Computed values

compound  space group  theory  heat of formation [eV per atom]
Tl2GeTe4  Pnma, orthorhombic  r²SCAN+rVV10  -0.2